Relaxed structures from a DFT study of Al on Si's site at the C core of the 30° Shockley partial in SiC (F-43m)

They can include metastable forms and reference structures, such as a clean host or a free molecule. Learned potentials proposed many of the starting structures, and made any amorphous part.

The defect in the dipole's cell (AlC288Si287, net moment 1 μB), relaxed in r2SCAN:
576
Lattice="16.4965 -15.1155 0.7512 15.6266 15.1155 -0.6638 0 0 12.3218" pbc="T T T"
C 9.607 7.23 -0.273
Si 20.337 5.351 -0.164
C 20.322 7.226 -0.172
Si 11.401 7.849 -0.189
Si 22.091 7.862 -0.228
C 11.422 9.75 -0.172
Si 13.274 2.822 -0.09
Si 18.614 2.833 -0.074
C 13.224 4.71 -0.141
C 18.573 4.715 -0.121
Si 15 5.336 -0.12
C 14.986 7.224 -0.133
Si 16.765 7.85 -0.128
C 16.77 9.736 -0.106
Si 13.218 10.368 -0.111
Si 18.548 10.362 -0.124
C 18.566 12.244 -0.074
Si 11.666 0.299 0.043
Si 16.935 0.312 0.037
C 16.856 2.197 -0.05
C 13.265 12.263 -0.044
Si 15.067 12.897 -0.023
C 9.98 -0.38 0.114
Si 9.991 -2.255 0.228
Si 20.633 -2.191 0.186
C 22.518 -5.327 0.316
C 24.321 -2.759 0.337
Si 8.253 -4.813 0.366
Si 24.313 -4.688 0.389
C 8.274 -2.996 0.361
C 6.463 -5.393 0.452
Si 4.705 -2.233 0.545
Si 26.149 -2.183 0.643
C 4.726 -0.347 0.651
Si 3.044 0.32 0.737
C 31.676 -0.322 0.837
C 26.303 -0.286 0.933
Si 29.928 0.32 0.888
C 3.213 2.211 0.897
Si 5.044 2.813 0.974
Si 26.532 2.903 1.132
C 5.096 4.717 1.052
C 26.546 4.768 1.166
Si 6.912 5.325 1.201
Si 8.706 7.87 1.242
C 7.363 -0.498 1.26
C 8.819 2.119 1.256
C 24.758 2.343 1.261
C 10.525 4.702 1.329
Si 22.992 5.392 1.288
C 22.984 7.254 1.295
Si 10.55 2.799 1.377
Si 21.265 2.852 1.408
C 15.904 4.71 1.429
C 21.235 4.73 1.368
Si 12.306 5.329 1.382
Si 17.674 5.341 1.419
C 12.304 7.226 1.364
C 17.657 7.223 1.407
Si 14.09 7.849 1.404
Si 19.431 7.852 1.379
C 14.105 9.742 1.429
C 19.43 9.73 1.398
Si 15.892 10.369 1.445
C 23.108 -0.304 1.522
Si 24.743 0.53 1.532
C 14.184 2.194 1.477
C 19.516 2.206 1.472
Si 15.949 2.825 1.478
C 15.932 12.259 1.505
Si 17.721 12.895 1.494
C 12.528 -0.327 1.622
C 17.848 -0.318 1.591
Si 9 0.284 1.561
Si 14.278 0.31 1.587
Si 19.597 0.323 1.562
C 14.397 -12.902 1.686
Si 16.186 -12.271 1.666
C 16.23 -10.382 1.727
Si 18.021 -9.756 1.739
Si 16.221 -4.719 1.74
C 16.175 -2.834 1.691
Si 12.609 -2.209 1.708
Si 17.942 -2.204 1.688
Si 12.694 -9.733 1.776
C 12.692 -7.856 1.795
C 18.032 -7.863 1.764
Si 14.468 -7.23 1.764
Si 19.822 -7.241 1.8
C 14.448 -5.347 1.753
C 19.812 -5.345 1.782
Si 10.889 -4.733 1.816
Si 21.598 -4.714 1.831
C 10.857 -2.857 1.781
C 21.56 -2.818 1.769
Si 7.358 -2.295 1.84
Si 23.339 -2.17 1.797
C 23.41 -7.87 1.91
Si 9.136 -7.244 1.895
C 9.125 -5.38 1.908
C 25.219 -5.326 1.964
Si 5.576 -4.761 2.008
C 5.588 -2.894 2.036
Si 27.025 -4.73 2.108
Si 5.776 0.286 2.109
C 27.063 -2.83 2.18
Si 28.884 -2.218 2.256
C 2.185 -0.327 2.273
Si 0.442 0.316 2.321
C 29.024 -0.321 2.406
Si 27.301 0.334 2.49
C 5.89 2.128 2.478
C 27.379 2.229 2.64
Si 25.663 5.391 2.729
Al 7.806 2.734 2.806
Si 23.883 2.951 2.827
C 7.812 4.751 2.759
C 23.879 4.797 2.816
Si 9.59 5.325 2.837
C 9.617 7.243 2.808
C 22.162 2.228 2.948
C 13.219 4.706 2.94
Si 20.339 5.353 2.916
C 14.987 7.223 2.948
C 20.324 7.231 2.908
Si 11.403 7.856 2.89
Si 22.094 7.87 2.852
C 11.423 9.757 2.909
C 11.484 2.182 2.97
C 16.858 2.198 3.03
Si 13.259 2.816 2.993
Si 18.615 2.834 3.005
C 18.574 4.716 2.959
Si 14.998 5.334 2.96
Si 16.766 7.851 2.952
C 16.776 9.74 2.974
Si 13.217 10.371 2.971
Si 18.558 10.368 2.956
C 13.259 12.266 3.04
C 18.598 12.256 3.005
C 15.195 -0.321 3.133
C 20.491 -0.309 3.129
Si 11.58 0.303 3.135
Si 16.944 0.313 3.116
Si 22.217 0.342 3.058
Si 15.059 12.897 3.059
C 17.052 -12.905 3.196
Si 13.534 -12.261 3.247
Si 18.854 -12.278 3.207
C 13.513 -2.841 3.247
Si 15.272 -2.205 3.219
C 9.794 -0.347 3.216
C 13.567 -10.375 3.3
C 18.903 -10.385 3.28
Si 20.707 -9.768 3.334
Si 15.35 -9.748 3.277
C 15.355 -7.861 3.3
Si 11.804 -7.232 3.348
Si 17.139 -7.235 3.301
C 11.787 -5.359 3.341
C 17.122 -5.346 3.288
Si 13.553 -4.722 3.294
Si 18.903 -4.721 3.306
C 18.857 -2.831 3.253
Si 9.944 -2.214 3.313
Si 20.629 -2.196 3.27
C 10.033 -7.866 3.408
C 20.721 -7.864 3.354
Si 22.518 -7.24 3.431
C 22.52 -5.325 3.4
C 24.328 -2.75 3.415
C 6.456 -5.375 3.533
Si 8.218 -4.731 3.452
Si 24.316 -4.685 3.468
C 8.18 -2.819 3.452
Si 4.768 -2.243 3.624
Si 26.172 -2.195 3.719
C 4.94 -0.358 3.717
Si 3.146 0.304 3.805
C 31.651 -0.323 3.924
C 26.397 -0.313 4.019
Si 29.91 0.32 3.978
Si 24.761 0.529 4.018
C 3.241 2.197 3.991
Si 5.066 2.798 4.024
C 5.103 4.706 4.126
Si 26.543 2.908 4.215
C 26.55 4.771 4.247
C 24.781 2.338 4.343
Si 6.913 5.325 4.252
Si 8.706 7.87 4.319
C 10.517 4.69 4.41
C 21.234 4.731 4.448
Si 22.991 5.394 4.374
C 12.302 7.223 4.443
C 22.984 7.256 4.375
C 8.81 2.09 4.495
Si 10.552 2.783 4.486
Si 21.262 2.854 4.49
C 15.904 4.71 4.509
Si 12.303 5.324 4.461
Si 17.674 5.34 4.498
C 17.657 7.222 4.488
Si 14.089 7.848 4.484
Si 19.43 7.851 4.46
C 14.105 9.741 4.508
C 19.428 9.727 4.482
Si 15.893 10.368 4.523
C 23.196 -0.273 4.617
Si 14.282 0.309 4.649
C 14.186 2.194 4.554
C 19.514 2.206 4.552
Si 15.95 2.825 4.556
C 15.934 12.259 4.579
Si 17.724 12.895 4.565
Si 16.182 -12.27 4.748
C 12.535 -0.329 4.671
C 17.842 -0.318 4.675
Si 19.589 0.323 4.651
C 14.392 -12.901 4.768
C 16.228 -10.38 4.808
Si 18.02 -9.753 4.82
C 18.032 -7.861 4.844
Si 14.468 -7.229 4.846
C 14.448 -5.347 4.836
Si 16.221 -4.719 4.821
C 10.857 -2.86 4.837
C 16.174 -2.834 4.774
C 21.574 -2.807 4.849
Si 12.609 -2.211 4.775
Si 17.94 -2.204 4.771
Si 8.948 0.264 4.84
Si 12.697 -9.731 4.858
C 12.693 -7.855 4.878
Si 19.823 -7.238 4.881
C 19.815 -5.341 4.863
Si 10.889 -4.735 4.882
Si 21.603 -4.708 4.913
Si 23.361 -2.151 4.882
C 23.41 -7.87 5.006
Si 9.136 -7.246 4.956
C 9.126 -5.384 4.954
C 25.218 -5.326 5.046
Si 5.574 -4.768 5.1
C 5.578 -2.905 5.15
Si 7.339 -2.294 5.104
Si 27.023 -4.73 5.192
C 27.058 -2.829 5.271
Si 28.878 -2.212 5.343
C 2.197 -0.326 5.319
Si 0.449 0.316 5.379
Si 5.726 0.291 5.362
C 28.998 -0.314 5.504
Si 27.256 0.347 5.59
C 5.959 2.176 5.592
C 7.345 -0.494 5.684
C 27.377 2.233 5.725
C 7.809 4.67 5.846
Si 25.658 5.393 5.809
Si 7.818 2.747 5.876
Si 23.888 2.915 5.897
C 23.881 4.778 5.891
Si 9.603 5.314 5.918
C 9.607 7.229 5.888
Si 22.091 7.861 5.933
C 22.161 2.23 6.024
C 13.224 4.71 6.02
C 18.573 4.715 6.04
Si 15.001 5.336 6.04
Si 20.337 5.351 5.997
C 14.987 7.224 6.028
C 20.322 7.226 5.989
Si 11.401 7.849 5.969
Si 16.765 7.851 6.032
C 11.422 9.75 5.988
Si 13.218 10.368 6.049
Si 18.549 10.363 6.036
Si 22.253 0.353 6.121
C 11.518 2.183 6.059
C 16.856 2.197 6.111
Si 13.276 2.823 6.077
Si 18.614 2.833 6.086
C 16.771 9.736 6.055
C 18.569 12.246 6.087
C 13.265 12.263 6.117
Si 15.067 12.897 6.138
C 15.178 -0.32 6.215
C 20.509 -0.303 6.198
Si 11.671 0.299 6.209
Si 16.935 0.312 6.198
C 17.055 -12.905 6.273
Si 13.532 -12.261 6.33
Si 18.857 -12.278 6.284
C 13.503 -2.837 6.328
C 18.86 -2.829 6.332
Si 15.265 -2.204 6.3
Si 20.633 -2.191 6.347
C 9.984 -0.377 6.291
C 13.567 -10.375 6.381
C 18.905 -10.385 6.356
Si 20.709 -9.773 6.408
Si 15.35 -9.748 6.359
C 15.356 -7.861 6.381
C 20.721 -7.869 6.434
Si 11.8 -7.229 6.429
Si 17.139 -7.235 6.381
C 11.778 -5.352 6.422
C 17.124 -5.346 6.369
Si 13.548 -4.719 6.375
Si 18.904 -4.72 6.386
Si 9.993 -2.254 6.395
C 10.024 -7.853 6.489
Si 22.515 -7.24 6.513
C 22.517 -5.327 6.484
Si 8.254 -4.814 6.527
C 8.276 -2.997 6.523
C 24.321 -2.759 6.499
C 6.464 -5.394 6.614
Si 24.313 -4.688 6.55
Si 4.709 -2.233 6.706
Si 26.149 -2.183 6.804
C 4.736 -0.338 6.816
Si 3.05 0.319 6.9
C 31.676 -0.322 6.999
Si 29.927 0.32 7.049
C 26.303 -0.286 7.094
C 3.235 2.209 7.069
Si 5.065 2.817 7.125
C 5.098 4.712 7.215
Si 26.531 2.903 7.292
C 26.545 4.768 7.326
Si 6.907 5.312 7.346
C 7.37 -0.504 7.423
C 24.758 2.343 7.422
Si 22.992 5.391 7.449
Si 8.707 7.865 7.401
C 8.789 2.143 7.499
C 10.526 4.699 7.49
C 21.236 4.73 7.529
Si 12.311 5.33 7.542
C 12.303 7.225 7.524
C 22.985 7.254 7.456
Si 19.431 7.852 7.54
C 14.189 2.194 7.641
C 19.517 2.206 7.632
Si 10.568 2.804 7.551
Si 15.953 2.825 7.64
Si 21.265 2.852 7.569
C 15.905 4.711 7.59
Si 17.675 5.341 7.58
C 17.658 7.224 7.568
Si 14.09 7.849 7.565
C 14.104 9.742 7.59
C 19.431 9.73 7.559
Si 15.892 10.368 7.606
C 23.108 -0.304 7.683
Si 9.004 0.268 7.739
Si 14.282 0.309 7.749
Si 19.598 0.323 7.722
Si 24.743 0.53 7.693
C 15.932 12.259 7.665
Si 17.721 12.895 7.654
C 14.397 -12.902 7.848
Si 16.186 -12.271 7.828
Si 17.942 -2.203 7.849
C 12.532 -0.328 7.787
C 17.849 -0.318 7.751
C 16.23 -10.381 7.889
Si 18.021 -9.755 7.9
Si 12.694 -9.733 7.936
C 18.031 -7.863 7.925
Si 14.467 -7.23 7.924
C 14.448 -5.348 7.913
C 19.811 -5.345 7.944
Si 16.221 -4.719 7.9
C 10.859 -2.858 7.946
C 16.175 -2.834 7.852
C 21.56 -2.818 7.931
Si 12.611 -2.21 7.87
C 12.692 -7.856 7.955
Si 19.821 -7.241 7.961
Si 10.89 -4.735 7.978
Si 21.597 -4.713 7.994
Si 7.361 -2.303 8.002
Si 23.339 -2.17 7.958
C 23.414 -7.886 8.08
Si 9.137 -7.245 8.056
C 9.126 -5.381 8.07
C 25.218 -5.331 8.126
Si 5.577 -4.762 8.169
C 5.59 -2.894 8.197
Si 27.024 -4.733 8.268
C 27.062 -2.832 8.341
Si 5.798 0.275 8.273
Si 28.883 -2.219 8.417
C 2.187 -0.327 8.433
Si 0.442 0.316 8.482
C 29.023 -0.322 8.567
Si 27.301 0.333 8.65
C 5.987 2.153 8.662
C 27.378 2.228 8.801
C 7.812 4.663 8.928
Si 25.663 5.39 8.89
Si 7.821 2.74 8.951
Si 23.883 2.951 8.988
C 23.879 4.797 8.977
Si 9.605 5.313 9.003
C 9.607 7.227 8.969
Si 22.094 7.87 9.013
C 11.488 2.181 9.134
C 22.162 2.228 9.109
C 13.22 4.706 9.101
C 18.575 4.716 9.12
Si 15 5.335 9.122
Si 20.34 5.354 9.077
C 14.987 7.223 9.108
C 20.324 7.231 9.069
Si 11.401 7.849 9.051
Si 16.767 7.852 9.113
C 16.776 9.74 9.135
C 11.419 9.751 9.07
Si 13.215 10.368 9.131
Si 18.558 10.368 9.117
Si 22.217 0.342 9.219
C 16.862 2.198 9.191
Si 13.267 2.817 9.157
Si 18.617 2.834 9.167
C 13.257 12.263 9.201
C 18.599 12.258 9.166
Si 15.058 12.896 9.22
C 15.198 -0.322 9.294
C 20.49 -0.308 9.29
Si 11.586 0.3 9.299
Si 16.947 0.313 9.277
C 17.056 -12.904 9.356
Si 13.533 -12.261 9.407
Si 18.859 -12.276 9.368
C 18.904 -10.384 9.441
Si 15.349 -9.747 9.438
C 17.121 -5.346 9.449
C 13.515 -2.843 9.409
C 18.856 -2.831 9.414
Si 15.273 -2.206 9.38
Si 20.628 -2.195 9.431
C 9.794 -0.347 9.383
C 13.566 -10.374 9.46
Si 20.705 -9.768 9.497
C 15.355 -7.86 9.461
C 20.72 -7.866 9.515
Si 11.805 -7.234 9.509
Si 17.137 -7.234 9.461
C 11.789 -5.361 9.502
Si 13.554 -4.723 9.455
Si 18.902 -4.721 9.467
Si 9.946 -2.22 9.478
C 10.033 -7.866 9.569
Si 22.517 -7.246 9.593
C 22.52 -5.33 9.561
Si 8.219 -4.733 9.614
Si 24.315 -4.688 9.63
C 8.181 -2.82 9.614
C 24.327 -2.753 9.576
C 6.457 -5.375 9.694
Si 4.769 -2.241 9.783
Si 26.171 -2.197 9.88
C 4.944 -0.351 9.873
Si 3.147 0.304 9.964
C 31.65 -0.323 10.083
Si 29.908 0.32 10.137
C 3.256 2.197 10.143
C 26.397 -0.315 10.18
Si 24.761 0.529 10.179
Si 5.077 2.806 10.209
C 5.103 4.708 10.289
Si 26.542 2.908 10.376
C 26.55 4.77 10.408
Si 6.909 5.311 10.433
C 24.78 2.337 10.504
Si 22.991 5.394 10.535
C 22.984 7.256 10.536
Si 8.706 7.865 10.483
C 8.748 2.127 10.573
Si 10.551 2.79 10.637
C 10.517 4.691 10.574
C 21.234 4.731 10.609
Si 12.307 5.325 10.625
C 12.301 7.221 10.605
C 17.657 7.223 10.649
Si 14.089 7.847 10.645
Si 19.43 7.851 10.621
C 19.428 9.728 10.643
C 14.19 2.194 10.714
C 19.514 2.207 10.714
Si 15.953 2.825 10.717
Si 21.262 2.854 10.652
C 15.905 4.71 10.67
Si 17.675 5.34 10.659
C 14.104 9.74 10.668
Si 15.892 10.368 10.684
C 15.932 12.258 10.74
Si 17.722 12.896 10.726
C 12.537 -0.331 10.831
C 17.843 -0.318 10.837
C 23.196 -0.273 10.778
Si 14.285 0.308 10.81
Si 19.59 0.323 10.812
C 14.39 -12.901 10.927
Si 16.18 -12.269 10.906
C 16.175 -2.834 10.935
Si 12.611 -2.214 10.936
Si 17.941 -2.204 10.932
C 16.227 -10.379 10.968
Si 18.018 -9.751 10.98
Si 12.697 -9.731 11.019
C 12.693 -7.855 11.039
C 18.031 -7.86 11.004
Si 14.468 -7.229 11.007
Si 19.822 -7.237 11.042
C 14.448 -5.347 10.997
C 19.814 -5.341 11.023
Si 10.891 -4.738 11.043
Si 16.221 -4.719 10.983
C 10.86 -2.865 10.996
C 21.573 -2.807 11.009
Si 23.36 -2.152 11.043
Si 8.931 0.265 10.991
Si 9.136 -7.247 11.118
C 9.127 -5.384 11.115
Si 21.603 -4.707 11.072
C 23.414 -7.886 11.159
C 25.217 -5.331 11.206
Si 5.573 -4.767 11.261
C 5.577 -2.903 11.309
Si 7.337 -2.293 11.265
Si 27.022 -4.732 11.354
C 27.058 -2.831 11.432
Si 28.877 -2.213 11.503
C 2.194 -0.325 11.476
Si 0.448 0.316 11.537
Si 5.719 0.293 11.53
C 28.998 -0.315 11.665
C 7.339 -0.49 11.843
Si 27.256 0.347 11.751
C 5.952 2.176 11.761
C 27.376 2.233 11.886
C 7.806 4.671 12.011
Si 25.658 5.393 11.97
Si 7.813 2.747 12.052
Si 23.888 2.915 12.059
C 23.882 4.778 12.053
Si 9.601 5.315 12.088
C 11.514 2.183 12.204
C 22.161 2.23 12.186
Si 22.253 0.353 12.282
C 17.052 -12.904 12.427
Si 18.853 -12.276 12.44
C 15.179 -0.32 12.377
C 20.51 -0.303 12.359
Si 13.532 -12.262 12.491
C 13.567 -10.375 12.542
C 18.904 -10.383 12.514
Si 15.35 -9.748 12.52
C 15.356 -7.861 12.542
Si 17.139 -7.235 12.542
C 17.124 -5.346 12.53
Si 13.548 -4.72 12.536
Si 18.904 -4.719 12.547
C 13.503 -2.837 12.49
C 18.86 -2.829 12.493
Si 15.265 -2.205 12.461
Si 20.707 -9.77 12.576
C 10.024 -7.853 12.65
C 20.72 -7.866 12.592
Si 11.8 -7.229 12.59
C 11.779 -5.353 12.583
Si 22.516 -7.241 12.672
